1. wurtzite LiCl, (11-20) surface plane: r²SCAN+rVV10 specific surface energy 0.3 J/m^2
2. Ba2ZnGe2O7 in P-421m, (101) surface: r²SCAN specific surface energy 0.8 J/m^2
3. AlGe in P63/mmc, (11-24) surface: r²SCAN (remark: perhaps lowered by a distortion) specific surface energy 0.2 J/m^2
4. P2S3 in Pnma, no. 62, (013) surface plane: r²SCAN+rVV10 (remark: perhaps lowered by a distortion) specific surface energy 0.2 J/m^2
5. Y6IrS5 in C2/m, no. 12, (131) surface plane: r²SCAN specific surface energy 0.8 J/m^2
6. half-Heusler ZrNiSn, (110) surface plane, spin-paired calculation: r²SCAN specific surface energy 2.0 J/m^2
7. BaAuSn in Imm2, no. 44, (010) surface plane: r²SCAN specific surface energy 0.7 J/m^2
8. NbI2Br2 in Immm, no. 71, (013) surface plane: r²SCAN+rVV10 specific surface energy 0.2 J/m^2
9. KTl2MoF6 in Fm-3m, no. 225, (110) surface plane: r²SCAN+U (remark: perhaps lowered by a distortion) specific surface energy 0.2 J/m^2
10. Cr2B in I4/mcm, (312) surface, no spin: r²SCAN specific surface energy 3.8 J/m^2
11. Mn3Cu5 in Cmmm, (001) surface: r²SCAN specific surface energy 1.6 J/m^2
12. As2TeSe2 in R3m, no. 160, (0001) surface plane: r²SCAN+rVV10 specific surface energy 0.2 J/m^2
13. Na2HgF6 in Pnnm, no. 58, (102) surface plane: r²SCAN specific surface energy 0.2 J/m^2
14. Ca2La2MgTi3O12 in P1, no. 1, (111) surface plane: r²SCAN specific surface energy 1.3 J/m^2
15. ordered ZnSe0.2S0.8 in I-4m2, no. 119, (001) surface plane: r²SCAN specific surface energy 0.7 J/m^2
16. Ba3LaO4 in C2/m, no. 12, (31-1) surface plane: r²SCAN specific surface energy 0.4 J/m^2
17. SrLu2O4 in Cmcm, (131) surface: r²SCAN specific surface energy 1.2 J/m^2
18. MgNi3O6 in P-1, no. 2, (2-10) surface plane: r²SCAN specific surface energy 1.3 J/m^2
19. Sr2Mo3O8 in P63mc, (10-12) surface: r²SCAN+U (remark: may be polar) specific surface energy 1.1 J/m^2
20. ordered Hg0.25Zn0.75Te in Pmn21, no. 31, (110) surface plane: r²SCAN specific surface energy 0.2 J/m^2
21. Sc2Fe3Al in P63/mmc, no. 194, (20-23) surface plane: r²SCAN specific surface energy 1.9 J/m^2
22. NbIr2 in I41/amd, no. 141, (118) surface plane: r²SCAN specific surface energy 2.8 J/m^2
23. CaZn3O4 in Cm, no. 8, (10-1) surface plane: r²SCAN specific surface energy 0.9 J/m^2
24. MnCoAs in Pnma, no. 62, (101) surface plane: r²SCAN specific surface energy 1.3 J/m^2